orthorhombic Mg-In-Ga compound Mg3InGa7 (Cmcm) was studied in DFT (r2SCAN), where its ωp equals 4.61 eV, its rms electron group velocity at EF equals 7.72 ×10⁵ m/s, its product of resistivity and mean free path equals 19.0 ×10⁻¹⁶ Ω m², its lowest plasma frequency ωp equals 3.47 eV, its Drude plasma energy (maximum over directions) equals 5.52 eV and its ρ × λ (best axis) equals 13.6 ×10⁻¹⁶ Ω m². tetragonal yttrium germanide (Y2Ge3) (P4/mbm) was studied in DFT (r2SCAN), where its ωp equals 3.55 eV, its rms electron group velocity at EF equals 5.51 ×10⁵ m/s, its product of resistivity and mean free path equals 24.0 ×10⁻¹⁶ Ω m², its lowest plasma frequency ωp equals 2.79 eV, its Drude plasma energy (maximum over directions) equals 3.87 eV and its ρ × λ (best axis) equals 22.3 ×10⁻¹⁶ Ω m². Within DFT (r2SCAN), tetragonal Zr-Pd-Au compound Zr2PdAu (P4/mmm) is found to have an ωp of 6.51 eV, an rms electron group velocity at EF of 5.72 ×10⁵ m/s, a product of resistivity and mean free path of 6.92 ×10⁻¹⁶ Ω m², a lowest plasma frequency ωp of 6.35 eV, a Drude plasma energy (maximum over directions) of 6.59 eV and a ρ × λ (best axis) of 6.66 ×10⁻¹⁶ Ω m². Within DFT (r2SCAN), tetragonal Sc-Hf-In compound ScHfIn6 (P4/mmm) is found to have an ωp of 5.21 eV, an rms electron group velocity at EF of 8.24 ×10⁵ m/s, a product of resistivity and mean free path of 16.4 ×10⁻¹⁶ Ω m², a lowest plasma frequency ωp of 5.14 eV, a Drude plasma energy (maximum over directions) of 5.34 eV and a ρ × λ (best axis) of 15.8 ×10⁻¹⁶ Ω m². orthorhombic Y-Mg-In compound Y2Mg3In3 (Pmmm) was studied in DFT (r2SCAN), where its ωp equals 4.35 eV, its rms electron group velocity at EF equals 6.52 ×10⁵ m/s, its product of resistivity and mean free path equals 18.0 ×10⁻¹⁶ Ω m², its lowest plasma frequency ωp equals 4.22 eV, its Drude plasma energy (maximum over directions) equals 4.46 eV and its ρ × λ (best axis) equals 17.0 ×10⁻¹⁶ Ω m². Within DFT (r2SCAN), orthorhombic Mg-Rh-Ir compound Mg6Rh5Ir (Immm) is found to have an ωp of 6.75 eV, an rms electron group velocity at EF of 7.60 ×10⁵ m/s, a product of resistivity and mean free path of 8.44 ×10⁻¹⁶ Ω m², a lowest plasma frequency ωp of 6.61 eV, a Drude plasma energy (maximum over directions) of 6.84 eV and a ρ × λ (best axis) of 8.17 ×10⁻¹⁶ Ω m². cubic La-Y-Ni compound LaYNi4 (F-43m) was studied in DFT (r2SCAN), where its ωp equals 2.93 eV, its rms electron group velocity at EF equals 3.56 ×10⁵ m/s and its product of resistivity and mean free path equals 21.4 ×10⁻¹⁶ Ω m². Within DFT (r2SCAN), orthorhombic strontium nickel silicide (Sr3Ni3Si7) (Amm2) is found to have an ωp of 3.84 eV, an rms electron group velocity at EF of 5.44 ×10⁵ m/s, a product of resistivity and mean free path of 18.9 ×10⁻¹⁶ Ω m², a lowest plasma frequency ωp of 1.95 eV, a Drude plasma energy (maximum over directions) of 4.70 eV and a ρ × λ (best axis) of 12.8 ×10⁻¹⁶ Ω m². cubic Ni-Pd-Cu-Sn compound NiPdCuSn (F-43m) was studied in DFT (r2SCAN), where its ωp equals 7.16 eV, its rms electron group velocity at EF equals 7.93 ×10⁵ m/s and its product of resistivity and mean free path equals 7.63 ×10⁻¹⁶ Ω m². tetragonal lanthanum copper phosphide (LaCu4P3) (P4/nmm) was studied in DFT (r2SCAN), where its ωp equals 2.89 eV, its rms electron group velocity at EF equals 5.68 ×10⁵ m/s, its product of resistivity and mean free path equals 35.1 ×10⁻¹⁶ Ω m², its lowest plasma frequency ωp equals 2.64 eV, its Drude plasma energy (maximum over directions) equals 3.02 eV and its ρ × λ (best axis) equals 33.3 ×10⁻¹⁶ Ω m². orthorhombic Hf-Fe-Co compound Hf2FeCo2 (Immm) was studied in DFT (r2SCAN), where its ωp equals 2.83 eV, its rms electron group velocity at EF equals 2.45 ×10⁵ m/s, its product of resistivity and mean free path equals 16.3 ×10⁻¹⁶ Ω m², its lowest plasma frequency ωp equals 2.39 eV, its Drude plasma energy (maximum over directions) equals 3.47 eV and its ρ × λ (best axis) equals 11.1 ×10⁻¹⁶ Ω m². Within DFT (r2SCAN), trigonal La-Mg-Ag-In compound LaMgAg2In2 (P-3m1) is found to have an ωp of 4.71 eV, an rms electron group velocity at EF of 5.85 ×10⁵ m/s, a product of resistivity and mean free path of 13.8 ×10⁻¹⁶ Ω m², a lowest plasma frequency ωp of 4.22 eV, a Drude plasma energy (maximum over directions) of 4.94 eV and a ρ × λ (best axis) of 13.0 ×10⁻¹⁶ Ω m².